Calculated properties

Ba6Ag3Au [P2_1/m, monoclinic]
functional: r2SCAN
nearest neighbours (Ag–Ag): 2.83 Å
nearest neighbours (Ag–Au): 3.15 Å
nearest neighbours (Ba–Au): 3.35 Å
nearest neighbours (Ba–Ag): 3.37 Å